crystal, symmetry, case, method, remark, minimum first-shell coordination distance d_min of Ga [angstrom], longest Ga–neighbour distance in the first coordination sphere [angstrom]
Ga2STe2, Imm2, "biaxial ε∥ = -0.75%, (100) plane", HSE, doubtful: two programs disagree under PBEsol, 2.223, 2.223
C2H12Ga2N2, P21/c, -, HSE06+D3, -, 1.570, 1.584